{"compound": "RbLi6BiO6", "space_group": "R-3m", "method": "r2SCAN", "ΔHf [eV per atom]": -1.83}
{"compound": "LiPtCd2", "space_group": "Fm-3m, #225", "method": "r2SCAN", "ΔHf [eV per atom]": -0.47}
{"compound": "ZrTiRh6", "space_group": "P63/mmc", "method": "r2SCAN", "ΔHf [eV per atom]": -0.66}
{"compound": "Ta4Nb2Sn3C3", "space_group": "C2/c, #15", "method": "r2SCAN", "ΔHf [eV per atom]": -0.42}
{"compound": "Pt2Si3", "space_group": "Pnma, #62", "method": "r2SCAN", "ΔHf [eV per atom]": -0.54}
{"compound": "Mg14ZnSi", "space_group": "Amm2, #38", "method": "r2SCAN", "ΔHf [eV per atom]": 0.03}
{"compound": "NiPt3Zn", "space_group": "C2/m, #12", "method": "r2SCAN", "ΔHf [eV per atom]": -0.25}
{"compound": "CsCr3S5", "space_group": "C2/m, #12", "method": "r2SCAN", "ΔHf [eV per atom]": -1.18}